First-principles data

* wurtzite gallium nitride (P6$_{3}$mc), Fe on the Ga site next to Be on the Ga site, charge-state-specific ground-state geometry: r2SCAN meta-GGA (remark: not checked against measurements) charge-state +1 relaxation volume, Fermi level pinned to the valence band edge -6.1 Å³, relaxation volume ΔV$_{rel}$ of the +1 charge state, Fermi energy at the conduction band edge -0.4 Å³, strain derivative of the defect formation energy, dE_f/dε, for biaxial tension in the (001) plane, q = +1, E$_{F}$ at the VBM 122 meV/%, strain derivative of the defect formation energy for uniaxial stress along [100] (tensile strain positive), charge state +1, E$_{F}$ at the VBM, minimum over defect orientations 1 meV/%, formation energy change per unit tensile strain under [100] uniaxial stress, highest value over orientations, q = +1, E$_{F}$ at the valence band maximum 61 meV/%
* ordered Hf$_{0.5}$Zr$_{0.5}$O$_{2}$ (Pc), Y on the Zr site next to Y on the Zr site, chemically ordered alloy, most stable configuration at every charge state: r2SCAN meta-GGA (remark: the pair may not be bound; not checked against measurements) charge-state -2 relaxation volume, Fermi level pinned to the valence band edge 13.9 Å³, relaxation volume ΔV$_{rel}$ of the -2 charge state, Fermi energy at the conduction band edge 9.8 Å³, strain derivative of the defect formation energy, dE_f/dε, for biaxial tension in the (001) plane, q = -2, E$_{F}$ at the VBM -217 meV/%, strain derivative of the defect formation energy under uniaxial tension along [100], charge state -2, Fermi level at the VBM -11 meV/%
* molybdenum phosphide (MoP) (P$\bar{6}$m2), fluorine trapped by the molybdenum vacancy, F coordination: 2 Mo + 4 P: r2SCAN meta-GGA (remark: rough, from a coarse k-mesh) defect relaxation volume 3.8 Å³
* aluminum (Al) (Fm$\bar{3}$m), vacancy-trapped phosphorus, nearest neighbors of P: 12 Al: r2SCAN meta-GGA (remark: rough, from a coarse k-mesh) defect relaxation volume -3.6 Å³
* α-alumina, Zr on the Al site next to F on the O site, charge-state-specific ground-state geometry: r2SCAN meta-GGA (remark: not checked against measurements) charge-state -1 relaxation volume, Fermi level pinned to the valence band edge 16.1 Å³, relaxation volume ΔV$_{rel}$ of the -1 charge state, Fermi energy at the conduction band edge 8.1 Å³
* diamond cubic Si (Fd-3m), Au on Si's site next to interstitial Cr, in its lowest form at each charge: DD-r2SCAN defect relaxation volume for q = 0 9.5 Å³, biaxial strain coefficient of the formation energy, (001) plane, tensile strain positive, charge state q = 0 -74 meV/%, lowest slope of formation energy vs. tensile strain among defect orientations, uniaxial stress along [110], charge 0 -69 meV/%, rate of change of the formation energy with uniaxial-stress tensile strain along [110], q = 0, highest value over orientations -1 meV/%
* Zr$_{4}$Al$_{3}$ (P6/mmm), Al vacancy next to a C interstitial defect, in a hole beside the vacant site: r2SCAN meta-GGA relaxation volume V$_{rel}$ calculated with a supercell of 189 lattice sites 8.2 Å³, separation between the defect atom and its nearest Zr neighbour 2.08 Å, C–vacancy-centre distance 2.84 Å, Bader charge on the C point-defect atom -1.86 e
* wurtzite zinc oxide, Pd interstitial defect, minimum-energy geometry along the jump path: r2SCAN meta-GGA (remark: a rival form or path lies close; not checked against measurements) defect relaxation volume for q = 0 18.5 Å³
* c-boron nitride, Si on the B site next to S on the N site, charge-state-specific ground-state geometry: DD-r2SCAN (remark: the pair may not be bound; not checked against measurements) charge-state +2 relaxation volume, Fermi level pinned to the valence band edge 16.6 Å³, relaxation volume ΔV$_{rel}$ of the +2 charge state, Fermi energy at the conduction band edge 17.9 Å³, strain derivative of the defect formation energy, dE_f/dε, for biaxial tension in the (001) plane, q = +2, E$_{F}$ at the VBM -669 meV/%, strain derivative of the defect formation energy for uniaxial stress along [110] (tensile strain positive), charge state +2, E$_{F}$ at the VBM, minimum over defect orientations -353 meV/%, formation energy change per unit tensile strain under [110] uniaxial stress, highest value over orientations, q = +2, E$_{F}$ at the valence band maximum -322 meV/%
* diamond (carbon), H interstitial defect next to a substitutional Be dopant, charge-state-specific ground-state geometry: DD-r2SCAN charge-state -1 relaxation volume, Fermi level pinned to the valence band edge 5.9 Å³, relaxation volume ΔV$_{rel}$ of the -1 charge state, Fermi energy at the conduction band edge 5.0 Å³, biaxial strain coefficient of the defect formation energy ((001) plane, tensile positive), lowest value over all orientations, charge state -1, Fermi energy at the valence-band edge -330 meV/%, maximum dE_f/dε over defect orientations for biaxial tensile strain in the (001) plane, q = -1, E$_{F}$ at the VBM -266 meV/%, strain derivative of the defect formation energy for uniaxial stress along [110] (tensile strain positive), charge state -1, E$_{F}$ at the VBM, minimum over defect orientations -179 meV/%, formation energy change per unit tensile strain under [110] uniaxial stress, highest value over orientations, q = -1, E$_{F}$ at the valence band maximum -100 meV/%
* cubic indium phosphide (F$\bar{4}$3m), Ar interstitial defect, minimum-energy geometry along the jump path: GGA-PBEsol (remark: a rival form or path lies close; the same calculation in r2SCAN missed its lab check) defect relaxation volume for q = 0 24.5 Å³
* Si2N2O (Cmc21), N on O's site next to O on N's site, in its lowest form at each charge: r2SCAN meta-GGA (remark: not checked against measurements) defect relaxation volume for q = 0 -0.4 Å³, biaxial strain coefficient of the formation energy, (001) plane, tensile strain positive, charge state q = 0 -41 meV/%, ∂E$_{form}$/∂ε for [100] uniaxial loading with free lateral relaxation, tensile strain positive, charge 0 -63 meV/%
* cubic gallium phosphide, H interstitial defect next to Zn on the Ga site, charge-state-specific ground-state geometry: HSE06 hybrid DFT (remark: not checked against measurements) defect relaxation volume for q = 0 9.5 Å³, biaxial strain coefficient of the formation energy, (001) plane, tensile strain positive, charge state q = 0 -60 meV/%, lowest slope of formation energy vs. tensile strain among defect orientations, uniaxial stress along [110], charge 0 -38 meV/%, rate of change of the formation energy with uniaxial-stress tensile strain along [110], q = 0, highest value over orientations -20 meV/%
* MgO (Fm-3m), interstitial Al, in the lowest form on its migration path: GGA-PBEsol (remark: not checked against measurements) charge-state +1 relaxation volume, Fermi level pinned to the valence band edge 29.9 Å³, relaxation volume ΔV$_{rel}$ of the +1 charge state, Fermi energy at the conduction band edge 39.6 Å³
* rutile germanium dioxide (P4$_{2}$/mnm), N on the O site next to N on the O site, charge-state-specific ground-state geometry: HSE06 hybrid DFT (remark: not checked against measurements) defect relaxation volume for q = 0 4.3 Å³
* cubic yttrium oxide (Ia$\bar{3}$), Ni interstitial defect, minimum-energy geometry along the jump path: GGA-PBEsol (remark: not checked against measurements) defect relaxation volume for q = 0 10.0 Å³
* beta-Ga2O3 (C2/m), vanadium (V, which isn't a vacancy) on Ga's site, in its lowest form at each charge: r2SCAN meta-GGA (remark: not checked against measurements) charge-state +2 relaxation volume, Fermi level pinned to the valence band edge 1.8 Å³, relaxation volume ΔV$_{rel}$ of the +2 charge state, Fermi energy at the conduction band edge 16.2 Å³, strain derivative of the defect formation energy, dE_f/dε, for biaxial tension in the (001) plane, q = +2, E$_{F}$ at the VBM -35 meV/%, strain derivative of the defect formation energy under uniaxial tension along [100], charge state +2, Fermi level at the VBM -12 meV/%
* 4H-silicon carbide (P6$_{3}$mc), Ga on the Si site next to B on the Si site, charge-state-specific ground-state geometry: r2SCAN meta-GGA (remark: not checked against measurements) defect relaxation volume for q = 0 -1.8 Å³, biaxial strain coefficient of the formation energy, (001) plane, tensile strain positive, charge state q = 0 91 meV/%, lowest slope of formation energy vs. tensile strain among defect orientations, uniaxial stress along [100], charge 0 -18 meV/%, rate of change of the formation energy with uniaxial-stress tensile strain along [100], q = 0, highest value over orientations 84 meV/%
* rhombohedral perovskite lanthanum aluminate, F interstitial defect, minimum-energy geometry along the jump path: GGA-PBEsol (remark: rough, as the host's stress is far from linear; depends on the cell's size; a rival form or path lies close; not checked against measurements) charge-state +1 relaxation volume, Fermi level pinned to the valence band edge 13.8 Å³, relaxation volume ΔV$_{rel}$ of the +1 charge state, Fermi energy at the conduction band edge 12.6 Å³
* ZB gallium arsenide, As vacancy next to Si on the As site, charge-state-specific ground-state geometry: DD-r2SCAN defect relaxation volume for q = 0 -9.4 Å³, biaxial strain coefficient of the defect formation energy ((001) plane, tensile positive), lowest value over all orientations, charge state 0 17 meV/%, max. slope of formation energy vs. (001) biaxial tensile strain across orientational variants of the defect, charge 0 96 meV/%, lowest slope of formation energy vs. tensile strain among defect orientations, uniaxial stress along [110], charge 0 -9 meV/%, rate of change of the formation energy with uniaxial-stress tensile strain along [110], q = 0, highest value over orientations 103 meV/%
* alpha-quartz silica, Li interstitial defect next to Sn on the Si site, charge-state-specific ground-state geometry: r2SCAN meta-GGA (remark: not checked against measurements) charge-state +1 relaxation volume, Fermi level pinned to the valence band edge 17.3 Å³, relaxation volume ΔV$_{rel}$ of the +1 charge state, Fermi energy at the conduction band edge 32.3 Å³, strain derivative of the defect formation energy, dE_f/dε, for biaxial tension in the (001) plane, q = +1, E$_{F}$ at the VBM -90 meV/%, strain derivative of the defect formation energy for uniaxial stress along [100] (tensile strain positive), charge state +1, E$_{F}$ at the VBM, minimum over defect orientations -61 meV/%, formation energy change per unit tensile strain under [100] uniaxial stress, highest value over orientations, q = +1, E$_{F}$ at the valence band maximum 9 meV/%
* hafnium silicate (HfSiO$_{4}$) (I4$_{1}$/amd), P on the Si site next to P on the Si site, charge-state-specific ground-state geometry: r2SCAN meta-GGA (remark: the pair may not be bound; not checked against measurements) charge-state +2 relaxation volume, Fermi level pinned to the valence band edge -3.0 Å³, relaxation volume ΔV$_{rel}$ of the +2 charge state, Fermi energy at the conduction band edge 5.0 Å³, strain derivative of the defect formation energy, dE_f/dε, for biaxial tension in the (001) plane, q = +2, E$_{F}$ at the VBM -12 meV/%, strain derivative of the defect formation energy for uniaxial stress along [100] (tensile strain positive), charge state +2, E$_{F}$ at the VBM, minimum over defect orientations -7 meV/%, formation energy change per unit tensile strain under [100] uniaxial stress, highest value over orientations, q = +2, E$_{F}$ at the valence band maximum -5 meV/%
* monoclinic zirconia (P2$_{1}$/c), Mg on the Zr site next to Mg on the Zr site, charge-state-specific ground-state geometry: HSE06 hybrid DFT (remark: the pair may not be bound; not checked against measurements) charge-state -4 relaxation volume, Fermi level pinned to the valence band edge 2.8 Å³, relaxation volume ΔV$_{rel}$ of the -4 charge state, Fermi energy at the conduction band edge 5.1 Å³, strain derivative of the defect formation energy, dE_f/dε, for biaxial tension in the (001) plane, q = -4, E$_{F}$ at the VBM -178 meV/%, strain derivative of the defect formation energy under uniaxial tension along [100], charge state -4, Fermi level at the VBM -157 meV/%
* VSi2 (P6222), C trapped at a vacancy of V, C next to 4 Si and 1 V: r2SCAN meta-GGA (remark: rough, from a coarse k-mesh) defect relaxation volume 3.3 Å³